{"compound": "Si(111), with one H on each top Si atom, then modified (added HF: 1.7 per nm²)", "system": "recoil ejection of SiHF2 from the surface, kick along the outward normal to the group SiHF2 as a whole, which has 1 Si-Si bond to the surface and whose Si lies 0.65 Å below the highest atom, 1.15 nm² cell at 0 K, one trajectory after a recoil of 4.473 eV", "method": "r2SCAN molecular dynamics", "greatest force pulling the SiHF2 back [eV/Å]": 2.17, "rise of the SiHF2 at the greatest force [Å]": 0.800, "angle of its flight from the normal (as the SiHF2 comes clear) [degrees]": 16, "kinetic energy of its lateral motion (as the SiHF2 comes clear) [eV]": 0.03, "kinetic energy of its rotation and vibration (as the SiHF2 comes clear) [eV]": 0.04, "kinetic energy of the slab (as the SiHF2 comes clear) [eV]": 0.55}